Calculated properties

PET-MAD-S 1.6 (machine-learned potential) run on cubic NbVMo2 [Fm-3m], (110) face, t_film = 4.4 Å finished: surface energy γ = 2.56 J m-2
vdW-DF3-opt2 run on monoclinic Sn4Se3STe4 [Cm] (remark: doubtful: it includes the strain energy of another functional's geometry) finished: formation enthalpy = -0.24 eV atom⁻¹
MS-B86bl run on CsCl-type LaTl finished: density of electronic states g(E) within roughly 0.4 eV on either side of the Fermi level = 0.832 states/eV per atom
PBEsol run on scheelite-type KTcO4, (001) face, t_film = 6.3 Å finished: CBM depth below vacuum = 4.10 eV
r²SCAN run on tetragonal Fe5B2Ga [I4/mcm] finished: lattice parameter a = 5.618 Å, length of lattice vector c = 10.42 Å, crystallographic density Dx = 7.487 g/cm^3, mean NN distance = 2.128 Å, mean nearest-neighbour (NN) distance of gallium for a coordination number of 10 = 2.454 Å
HSE06 run on Mn2FePdNi2 [P4mm], (110) surface, 5.8 Å film (remark: doubtful: it includes the strain energy of another functional's geometry) finished: surface energy γ = 1.63 J m-2
MS-PBEl run on orthorhombic Ru5Si3 [Pbam], Sn_Ru defect (next to 8 Ru and 6 Si), substituted fraction x = 1/20 finished: density of electronic states g(E) within roughly 0.4 eV on either side of the Fermi level = 0.555 states/eV per atom
HSE12s run on monoclinic PdAg4Sn [C2/m], (010) face, t_film = 6.4 Å finished: calculated VBM–CBM gap = 0.00 eV